DFT results

Formula & Space group & Case & Theory & Result \\
\hline
Ta & Im-3m & Y substituting for Ta, 6.25% Y & MS-PBEl & density of states within about 0.4 eV of the Fermi level 1.334 states/eV per atom \\
intermetallic Pd$_{3}$Au$_{2}$Cu$_{3}$ & Pmmm & Mn$_\text{Pd}$ (site 2 of 3), 1 of 12 replaced & GGA-PBEsol & density of states within about 0.4 eV of the Fermi level 0.470 states/eV per atom; spin polarisation near the Fermi level -5.60 %; net spin moment of the cell 4.72 μB; largest spin moment on one atom 3.967 μB \\